* Br<sub>6</sub>InPmSn (P-31c): r2SCAN+rVV10 shifted to the HSE06 gap refractive index at 589 nm (across c) 2.25, refractive index at 589 nm (along c) 2.18